r²SCAN run on LaHO₂ (P2₁/m) finished: mean La–neighbor distance (7 nearest neighbors) = 2.498 Å
r²SCAN run on intermetallic La₃YPtCu₃ (Pmm2) finished: mean La–neighbor distance (7 nearest neighbors) = 3.090 Å
GGA-PBEsol run on lanthanum yttrium oxide (LaYO₃) (C2/m) finished: mean La–neighbor distance (7 nearest neighbors) = 2.467 Å, mean Y–neighbor distance (7 nearest neighbors) = 2.415 Å